Simulation summary

TaS2, sheet, on the lattice of TaSe2
functional: DFT (PBEsol)
N(E) within ~0.2 eV of EF: 0.575 states/eV per atom